Calculated properties

LC-ωPBE-D3(BJ)/SMD//B3LYP-D4 gives the two-HF pathway for Ga–N cleavage in the Ga(OH)2(H2O)-NHGa(OH)2(H2O) model of GaN in aqueous solution (3 additional explicit water molecules, 1 M preassociated etchant, incoming ligand binds to the metal first) (remark: this method missed its lab check; includes the metal's uptake of water; the metal may hold too few waters; forms with a further bridge, which can be much lower, were left out) a Gibbs energy of the Ga–F bond-forming transition state (TS2) at 25 °C measured from the reactants at infinite separation of -13.5 kJ mol⁻¹.
DLPNO-CCSD(T)/CBS//B3LYP-D4 plus ωB97M-V/SMD solvation predicts that the aqueous cleavage of the B-O bond of BF2-OSi(OH)3 (a cluster model of borosilicate glass) by F⁻ (3 further explicit waters, etchant at 1 mol/L, associative path) (remark: this method missed its lab check; the vibrations don't confirm a saddle) has a Gibbs energy of the second transition state relative to the separated reactants (B-F forms, B-O breaks and H transfer, 25 °C) of 23.6 kJ/mol.
PBE0-D3(BJ)/SMD//B3LYP-D4 gives the wet-etch step in which aqueous HF2⁻ and NH4⁺ together break the Si-O bond of the SiO2 model Si(OSiH3)(OH)2-OH (associative reaction path, 1 M etchant as a preformed complex, 3 added explicit waters) (remark: this method missed its lab check; the vibrations don't confirm a saddle) a ΔG(separated reactants → TS2) at 25 °C (H transfer) of 37.0 kJ mol⁻¹.
ωB97M-V/SMD//B3LYP-D4 gives the aqueous cleavage of the Si-O bond of Si(CH3)2-O in the ring Si(CH3)2O(SiH2O) (a cluster model of a low-k organosilicate) by HF2⁻ (3 further explicit waters, etchant at 1 mol/L, associative path) (remark: this method missed its lab check; no saddle was found, so a constrained structure stands in for it) a ΔG(isolated reactants → transition state 2) for cleavage of the Si–O bond at 25 °C of 11.3 kJ mol⁻¹.
ωB97M-V/C-PCM//B3LYP-D4 gives Si–N bond cleavage in Si(NH2)3-NH2 (silicon nitride cluster model) via acid hydrolysis with aqueous H3O⁺ (4 extra explicit H2O, [etchant] = 1 M, associative pathway) (remark: this method missed its lab check; in ωB97M-V/SMD it lies below a neighboring minimum, so is no barrier from that side) a ΔG(separated reactants → TS2) at 25 °C (H transfer) of -21.6 kJ mol⁻¹ and a ΔG(separated reactants → TS3) at 25 °C with 2 H transfers in TS3 of -16.7 kJ mol⁻¹.
PBE0-D3(BJ)/SMD//B3LYP-D4 predicts that aqueous H3PO4 etching of the Si–O bond in Si(C(CH3)3)(OH)2-OSiH3, a cluster model of a low-κ film or silane monolayer (3 extra explicit H2O, [etchant] = 1 M, associative pathway) (remark: this method missed its lab check; in ωB97M-V/SMD it lies below a neighboring minimum, so is no barrier from that side) has a ΔG(separated reactants → TS2) at 25 °C (H transfer) of 87.2 kJ mol⁻¹ and a relative Gibbs energy of the third transition state (hydrogen transfer, 25 °C, separated reactants = 0) of 89.6 kJ mol⁻¹.
LC-ωPBE-D3(BJ)/SMD//B3LYP-D4 predicts that the H3PO4/H3O⁺ etching step on Si(OH)2-O in the Si(OH)2O(SiH2O)3 ring model of SiO2, cleaving its Si-O bond in water (associative reaction path, 1 M etchant as a preformed complex, 3 added explicit waters) (remark: this method missed its lab check; in ωB97M-V/SMD it lies below a neighboring minimum, so is no barrier from that side) has a ΔG(separated reactants → TS2) at 25 °C (H transfer) of 53.4 kJ mol⁻¹.
LC-ωPBE-D3(BJ)/SMD//B3LYP-D4 predicts that the aqueous cleavage of the Si-N bond of Si(OH)3-N(CH3)SiH3 (a cluster model of SiCN) by H3PO4 (3 further explicit waters, etchant at 1 mol/L, associative path) (remark: this method missed its lab check; a structure keeps a stray imaginary mode) has a ΔG(isolated reactants → transition state 2) for cleavage of the Si–N bond at 25 °C of 12.9 kJ mol⁻¹.